First-principles data

Q: What does r2SCAN+rVV10 give for the etch step (*Si)(*SiH)2SiH + HBr(g) → (*Si)(*SiH)2SiBr + H2(g) (HBr replacing H) on H/Si(110) at a coverage of one H on every top-layer Si atom (simulation cell of 1.25 nm²)?
A: The ΔE_ZPE, adsorbed reactant to TS is -0.02 eV, the zero-point vibrational energy (ZPVE) contribution to the transition state energy relative to isolated reactants is 0.00 eV, the ZPE correction to the reactant adsorption energy is 0.02 eV and the ΔZPE of reaction (isolated reactants to isolated products) is -0.07 eV.

Task: estimate the r2SCAN ΔSCF on r2SCAN+rVV10 geometries result for an N atom (bonded to 3 Si, and to Al of the surface) of intact adsorbed trisilylamine on F/a-Al2O3 at 7.2 F atoms nm⁻² (adsorbate coverage of 0.90 per nm²) (remark: not checked against measurements; one small patch, and a learned potential made the glass; the surface is metastable, as it has a lower form).
Answer: XPS chemical shift of N 1s vs. N bonded to 3 Si in SiH3(NSi2H6)(g) 1.42 eV, initial-state contribution to the N 1s core-level shift relative to N bonded to 3 Si in gas-phase SiH3(NSi2H6) 2.40 eV and final-state term of ΔBE(N 1s) vs. gas-phase SiH3(NSi2H6) (reference N bonded to 3 Si) -0.98 eV

Q: What does r2SCAN+rVV10 give for wurtzite Al0.75Sc0.25N with Zn on 18.8% of the cation sites and compensating vacancies on 6.25% of the N sites (stress-free, one quasi-random Al27Sc12Zn9N45 cell, single domain) (remark: this method missed its lab check)?
A: The piezoelectric strain constant d33 is 20.5 pm/V, the piezoelectric strain constant d31 is -7.2 pm/V, the piezoelectric strain constant d15 is -2.7 pm/V and the clamped-film piezoelectric coefficient d33,f along c is 11.87 pm/V.

Task: estimate the LAK on r2SCAN geometries result for a Ga atom (bonded to 4 O; 3.98 Å from the defect) at interstitial H (charge -1; as H on metal; nearest metals Ga at 1.7 Å, Zn at 1.8 Å, Zn at 2.6 Å, In at 3.0 Å and Ga at 3.1 Å) in amorphous InGaZnO4 (cooled at 270 K/ps) (remark: such values missed their lab check; a learned potential made the glass; usually not the lowest form at this charge).
Answer: ⁷¹Ga NMR quadrupolar coupling parameter C_Q 34.7 MHz

Q: What does a collision-limit estimate on CCSD(T)//PBE0-D3(BJ) with Lindemann falloff give for the gas-phase reaction Co2(CO)8 → Co2(CO)7 + CO (remark: not checked against measurements; a large T1 diagnostic; a ground state's spin is unsure; the products need a change of spin)?
A: The log10(k_max / s⁻¹) at 300 °C in 100 Pa N2, with k_max an upper bound on the rate constant is 6.8.

Task: estimate the unimolecular rate theory on r2SCAN-D4//PBE0-D3(BJ) result for gaseous cyclo[C(CHCH2)CHCHCHCHCH] (10 Pa partial pressure, N2 buffer gas at 100 Pa) (remark: the same calculation in ωB97M-V missed its lab check on main-group rates; faster routes may be missing).
Answer: log10 of the upper-bound overall first-order rate of one-step unimolecular decomposition in s⁻¹ at 100 °C -39.4, log10 of the upper-bound overall first-order rate of one-step unimolecular decomposition in s⁻¹ at 200 °C -27.5, log10 of the upper-bound overall first-order rate of one-step unimolecular decomposition in s⁻¹ at 300 °C -19.7 and log10 of the upper-bound overall first-order rate of one-step unimolecular decomposition in s⁻¹ at 400 °C -14.2

Task: estimate the B2GP-PLYP-D3(BJ)//ωB97X-D3(BJ) result for gaseous ZrCl(NH2) (name: amidochlorozirconium) (remark: not checked against measurements).
Answer: VDE of the anion 1.00 eV

Task: estimate the HISS result for interstitial H in amorphous In-Zn oxide (In:Zn = 2:1) (mean over sites) (remark: a learned potential made the glass; not checked against measurements; leaves out levels buried in the valence band, so may be too shallow; some of its traps are shallow in r2SCAN, and may ionise in a larger cell).
Answer: filled Kohn-Sham defect level relative to the conduction band minimum (charge -1, as a hydroxyl beside two trapped electrons) -0.89 eV

Q: What does ωB97M-V//r2SCAN+rVV10 with a CCSD(T) cluster correction give for the etch step (*O)2Si(OH)2 + HF(g) + H2O(g) → (*O)2SiF(OH) + H2O(g) + H2O(g) (HF replacing OH, with H2O as the proton's relay) on a-SiO2 with 4.1 OH/nm² (at one SiO₄ unit with initial-state Si–O distances of 1.60, 1.63, 1.64 and 1.64 Å, lateral cell area 1.45 nm²) (remark: not checked against measurements; one patch of a glass that a learned potential made; one site of one small amorphous model; the surface is metastable, as it has a lower form)?
A: The co-adsorption energy of both molecules before reaction (negative if bound) is -1.23 eV, the E_rxn, isolated reactants to isolated products is -0.25 eV, the ΔE from separated reactants to adsorbed products, prior to desorption is -1.07 eV and the energy required to desorb both product molecules into the gas phase is 0.83 eV.

Task: estimate the HSE06 on r2SCAN+rVV10 geometries result for polar orthorhombic (Pca21) HfO2 with uncompensated vacancies on 1.56% of the O sites ((001) film at -2% biaxial strain, Hf32O63 cell, lowest unconstrained path found for polarization reversal in 32 formula units) (remark: not checked against measurements; a path that begins at a vacancy wasn't tried).
Answer: ΔEsw (switching barrier) 36.2 meV per formula unit

Q: What does PBE0-D3(BJ) give for gaseous SnI3?
A: The total dipole moment is 1.11 D, the HOMO level is -6.89 eV, the theoretical ΔE_HOMO-LUMO is 2.10 eV, the ZPE correction to the electronic energy is 4.3 kJ mol⁻¹, the S°(298 K) is 397 J/(mol K) and the harmonic vibrational frequency of the most intense IR band is 205 cm-1.

Task: estimate the r²SCAN result for a vacancy of Si in Si2N2O (space group Cmc21) (charge -4).
Answer: Bader atomic charge at a single Si site (distance to defect centre: 0.5 Å) 3.13 e, Bader atomic charge at a single N site (distance to defect centre: 1.2 Å) -2.23 e, Bader atomic charge at a single O site (distance to defect centre: 1.9 Å) -1.62 e, Bader atomic charge at a single N site (distance to defect centre: 1.9 Å) -2.30 e, Bader atomic charge at a single O site (distance to defect centre: 2.1 Å) -1.64 e and Bader atomic charge at a single N site (distance to defect centre: 2.7 Å) -2.22 e